{"compound": "a shorted capacitor of wurtzite Al0.67Sc0.33N (0001) between Ti-ended TiN(111) electrodes", "system": "8 cation planes thick, ordered alloy with zigzag chains of the rarer cation, rock-salt TiN strained to fit the film, single domain, with 1/3 O added for each outermost cation at its top interface, polarized toward the top interface, at the interface that the polarization points away from", "method": "r2SCAN+rVV10", "remark": "not checked against measurements; the electrode is strained by up to 5.6%", "areal density of Sc(film)–Ti(electrode) contacts [per nm²]": 14.5, "minimum d(Sc–Ti) across the interface (film Sc, electrode Ti) [angstrom]": 2.69, "mean separation of film Sc and electrode Ti atoms in contact across the interface [angstrom]": 3.18}
{"compound": "WZ Al₀.₈₆Sc₀.₁₄N(0001) between (0001)-oriented titanium plates with no voltage across them", "system": "8 cation planes thick, ordered alloy with zigzag chains of the rarer cation, hcp Ti strained to fit the film, single domain, at the interface that the polarization points away from", "method": "r2SCAN+rVV10", "remark": "not checked against measurements; an interface reacted", "areal density of Sc(film)–Ti(electrode) contacts [per nm²]": 8.2, "minimum d(Sc–Ti) across the interface (film Sc, electrode Ti) [angstrom]": 2.81, "mean separation of film Sc and electrode Ti atoms in contact across the interface [angstrom]": 3.25}